r2SCAN meta-GGA predicts that O at the (10-12)[1-210] symmetric tilt grain boundary in hcp Ru (one solute atom per 0.69 nm²) (remark: this method missed its lab check) has a segregation energy at the most stable site, relative to an interstitial site in bulk Ru (negative = favorable segregation) of -1.27 eV.